Within r2SCAN, Ba₂ZnO₂Te in #123 is found to have an electron density-of-states effective mass of 0.26 m_0, an effective electron mass mn* in the direction of lowest mass of 0.18 m_0, a heaviest principal electron mass of 0.32 m_0, a vertical energy gap from the conduction band edge to the next band up of 2.41 eV, a density of states effective mass of holes mdh of 2.82 m_0 and a hole effective mass in the lightest direction of 0.50 m_0.